Calculated properties

| Formula | Space group | System | Theory | Cell volume per atom [Å³/atom] |
|---|---|---|---|---|
| ScNaSnS4 | Imma | - | GGA-PBEsol | 23.1 |
| GeSb2Se2Te2 | R-3m | at 2 GPa | r²SCAN | 25.9 |